Simulation summary

| formula | space group | case | theory | remark | result |
|---|---|---|---|---|---|
| MFM capacitor at 0 V (ferroelectric: tetragonal P4mm PbZr₀.₅Ti₀.₅O₃ (001), both electrodes: Pd (001)) | - | 16 cation planes thick, ending in (Zr,Ti)O2 below and PbO above, ordered alloy, fcc Pd strained to fit the film, single domain, polarized away from the top interface | LDA on r2SCAN+rVV10 geometries | not checked against measurements; an interface reacted | electric field across the film thickness (negative when opposing the polarisation) -3.7 MV/cm |
| beryllium-doped InSb (F-43m) with a dopant concentration of 2.3×10²⁰ atoms/cm³ (1.56% of the indium replaced) | - | without spin-orbit coupling, r2SCAN+rVV10 cell size and shape kept as before doping, periodically spaced neutral dopants | TASK on r2SCAN geometries | not checked against measurements | doping-induced valence band edge shift (aligned at the host cores) 0.017 eV; unfolded weight at the valence band edge Ev 99 %; Be contribution to the valence band maximum 0.1 %; ΔEC on doping (host-core aligned) 0.032 eV; CBM spectral weight 100 %; Be character at the bottom of the conduction band 0.5 % |
| monoclinic (P21/c) ZrO2 with Sc on 9.38% of the cation sites and V on 9.38% of the cation sites | - | stress-free, one quasi-random Zr26Sc3V3O64 cell | DFT (PBEsol) | not checked against measurements | energy relative to the polar orthorhombic Pca2_1 phase -38.9 meV per formula unit |
| dimer-reconstructed Si(100)-(2×1) surface with each dimer atom capped by one F | - | etch step (*Si)2(*SiF)GeF + F(g) → (*Si)(*SiF)GeF2 + *Si• (F• breaking the Ge-Si back bond, from the Ge side; Ge in place of the reacting Si atom), A = 1.18 nm² per surface cell | r2SCAN+rVV10 | its electronic state is in doubt | zero-point energy correction to the reaction energy, from separated reactants to product 0.04 eV |
| La on Ta's site in a stack of amorphous SiO2 between TaN(001) electrodes with 4.0 more O per nm² | - | in the electrode's outer plane at interface 1, at a site bonded to 5 N + 1 O, 8.0×10¹³ per cm² | DFT (r2SCAN) | one site in one model; includes another atom's leaving its site; only its sign was checked against measurements | change in electron barrier height, ΔΦB,n (positive = higher EWF) -0.04 eV |
| reduced-density amorphous InGaZnO₄ (ρ = 5.24 g cm⁻³) | - | Ga atom (bonded to 4 O; 3.74 Å from the defect) at interstitial H (charge -1; as a hydroxyl; nearest metals Zn at 2.6 Å, In at 2.7 Å, Ga at 3.4 Å, Ga at 3.5 Å and Zn at 3.6 Å) | DFT (r2SCAN) | not checked against measurements; a learned potential made the glass; metals trap two of the electrons, and in HSE06 such forms are almost never as stable as charge +1; includes a lasting rearrangement of the glass; without the cell's charged background, about 0.2 eV higher per unit of positive charge; with the core hole its sign may differ | Ga 1s binding energy shift in the initial-state approximation, relative to the Ga mean in the pristine film -0.27 eV; change in the atom's initial-state Ga 1s binding energy on introducing the defect 0.09 eV |
| bixbyite In2O3 | Ia-3 | Ir on In's site, charge +1, spin 1/2, on the In site with 6 O at a mean 2.18 Å, about Ci symmetry, nucleus: O with 4 In at 2.11 to 2.24 Å, 4.07 Å from the atom with the most spin, mean of 2 alike | PBEsol on HSE06 geometries | - | isotropic part of the ¹⁷O hyperfine tensor -5.93 MHz; anisotropic ¹⁷O hyperfine coupling constant b (A∥ = a + 2b) -3.26 MHz; ¹⁷O CQ -1.78 MHz; local spin population from Voronoi analysis 0.020 electrons |
| rutile (TiO₂) | - | Pt_Ti defect, charge -1, spin 1/2, about D2h symmetry, nucleus: Ti with 6 O at 1.91 to 2.01 Å, 2.95 Å from the atom with the most spin, mean of 2 alike | PBEsol on HSE06 geometries | not checked against measurements | ⁴⁷Ti QCC 16.4 MHz |